Computed values

With r²SCAN+rVV10, we obtain for a (010) slab of Ga3SiCN3 (space group Pmn21) (against: TiO2) a VBM depth below vacuum (semi-local functional) of 5.83 eV and an electron affinity (semilocal DFT) of 2.98 eV.
Calculations on the (010) surface of CdGaSbS (space group Pca21) (against: water) with r²SCAN+rVV10 yield a VBM depth below vacuum (semi-local functional) of 4.97 eV and an electron affinity (semilocal DFT) of 3.81 eV.